Task: estimate the r2SCAN meta-GGA result for MgV3O6 (C2/m, monoclinic).
Answer: net magnetic moment μ 0.00 Bohr magnetons per atom

Q: What does r2SCAN meta-GGA give for Hf7Rh3 (P63mc, hexagonal)?
A: The net magnetic moment μ is 0.00 Bohr magnetons per atom.

Task: estimate the r2SCAN meta-GGA result for AlSb3O6 (Cmc21, orthorhombic).
Answer: net magnetic moment μ 0.00 Bohr magnetons per atom

Q: What does r2SCAN meta-GGA give for Li2Pt3Si (R-3m, rhombohedral)?
A: The net magnetic moment μ is 0.00 Bohr magnetons per atom.

Q: What does r2SCAN meta-GGA give for CsCl-type IrGa?
A: The net magnetic moment μ is 0.00 Bohr magnetons per atom.

Task: estimate the r2SCAN meta-GGA result for InSiSe3 (P-31m, trigonal).
Answer: net magnetic moment μ 0.00 Bohr magnetons per atom

Q: What does r2SCAN meta-GGA give for Sc4RuCu3 (P4/mmm, tetragonal)?
A: The net magnetic moment μ is 0.00 Bohr magnetons per atom.

Q: What does r2SCAN meta-GGA give for Fe2Co2Al (I4/mmm, tetragonal) (remark: the magnetic order is undecided)?
A: The net magnetic moment μ is 1.55 Bohr magnetons per atom.

Q: What does r2SCAN+rVV10 give for K3GdBr3Cl3 (P21, monoclinic) (remark: the magnetic order is undecided)?
A: The net magnetic moment μ is 0.70 Bohr magnetons per atom.

Task: estimate the r2SCAN meta-GGA result for ScPd6Cu (Fm-3m, cubic).
Answer: net magnetic moment μ 0.00 Bohr magnetons per atom

Q: What does r2SCAN meta-GGA give for PtTe5 (P2/m, monoclinic)?
A: The net magnetic moment μ is 0.00 Bohr magnetons per atom.

Q: What does r2SCAN meta-GGA give for TiPd2Zn (I4/mmm, tetragonal)?
A: The net magnetic moment μ is 0.00 Bohr magnetons per atom.

Task: estimate the r2SCAN+U result for CaO.
Answer: net magnetic moment μ 0.00 Bohr magnetons per atom

Q: What does r2SCAN+rVV10 give for Rb4In2Te5 (P-1, triclinic)?
A: The net magnetic moment μ is 0.00 Bohr magnetons per atom.

Q: What does r2SCAN+rVV10 give for NdDy3 (P63/mmc, hexagonal) (remark: 4f moments left out)?
A: The net magnetic moment μ is 0.00 Bohr magnetons per atom.

Q: What does HSE06 hybrid DFT give for TbTiTaO6 (Pmn21, orthorhombic) (remark: 4f moments left out)?
A: The net magnetic moment μ is 0.00 Bohr magnetons per atom.

Task: estimate the r2SCAN+rVV10 result for gamma-Ti3O5 (C2/c, monoclinic).
Answer: net magnetic moment μ 0.25 Bohr magnetons per atom

Q: What does r2SCAN meta-GGA give for ordered Ba0.5Ca0.5O (I41/amd, tetragonal)?
A: The net magnetic moment μ is 0.00 Bohr magnetons per atom.

Q: What does r2SCAN meta-GGA give for GdScO2 (R-3m, rhombohedral)?
A: The net magnetic moment μ is 0.00 Bohr magnetons per atom.

Q: What does r2SCAN meta-GGA give for CdGaPS (R3m, rhombohedral)?
A: The net magnetic moment μ is 0.00 Bohr magnetons per atom.

Q: What does r2SCAN+rVV10 give for AgCuHgSnSe4 (I-4, tetragonal)?
A: The net magnetic moment μ is 0.00 Bohr magnetons per atom.

Q: What does r2SCAN meta-GGA give for SrThO3 (Pnma, orthorhombic)?
A: The net magnetic moment μ is 0.00 Bohr magnetons per atom.

Task: estimate the r2SCAN meta-GGA result for Pr2Ni3Ge5 (Ibam) (remark: 4f moments left out).
Answer: net magnetic moment μ 0.00 Bohr magnetons per atom

Task: estimate the r2SCAN meta-GGA result for Sc3CuGa2 (Cmcm, orthorhombic) (remark: the magnetic order is undecided).
Answer: net magnetic moment μ 0.00 Bohr magnetons per atom

Q: What does r2SCAN meta-GGA give for ScPuO4 (P2/c)?
A: The net magnetic moment μ is 0.50 Bohr magnetons per atom.

Task: estimate the r2SCAN meta-GGA result for Li2CuGa3 (P3m1, trigonal).
Answer: net magnetic moment μ 0.00 Bohr magnetons per atom

Task: estimate the r2SCAN meta-GGA result for LaMgGeSi (I41/amd, tetragonal).
Answer: net magnetic moment μ 0.00 Bohr magnetons per atom

Q: What does r2SCAN meta-GGA give for Gd3InN (Pm-3m, cubic)?
A: The net magnetic moment μ is 4.38 Bohr magnetons per atom.

Task: estimate the r2SCAN meta-GGA result for LiCo4O8 (R-3m, rhombohedral) (remark: the magnetic order is undecided).
Answer: net magnetic moment μ 0.00 Bohr magnetons per atom

Task: estimate the r2SCAN+rVV10 result for Ra3Y4O9 (R-3).
Answer: net magnetic moment μ 0.00 Bohr magnetons per atom

Task: estimate the r2SCAN+rVV10 result for GdTa3O9 (C2/c, monoclinic) (remark: the magnetic order is undecided).
Answer: net magnetic moment μ 0.54 Bohr magnetons per atom

Task: estimate the r2SCAN+rVV10 result for PtB26N27 (P1, triclinic).
Answer: net magnetic moment μ 0.00 Bohr magnetons per atom